When LaK2RbBr6 (#146) (+1% equibiaxial strain in (0001)) is calculated with MACE-MPA-0+D3(BJ) (machine-learned potential), the E(ε) − E(0) is 0.510 meV/atom and the average in-plane stress (σxx + σyy)/2 (tensile > 0) is 0.198 GPa.
We ran PBEsol on OsTa2 (#164) and found that its bulk modulus B0 is 279 GPa.
We ran PBEsol on AuPdRhZr (#47) and found that its wavenumber of the lowest-lying optical phonon at the Brillouin zone centre (negative if imaginary) is 121.1 1/cm.
We ran PBE0 on Ga4PAs2Sb (#25) and found that its calculated VBM–CBM gap is 1.7 eV.